rearranged configuration of a-SiO2 with free surface OH after HCl adsorption at 2.8 molecules/nm², 1.45 nm² cell; r2SCAN+rVV10 (remark: a rebuilt layer, which a real surface needn't reach; one patch of a glass that a learned potential made); mean Bader charge of added Cl bonded to 1 Si -0.78 e; ⟨d(Cl–Si)⟩ for added Cl bonded to 1 Si 2.014 angstrom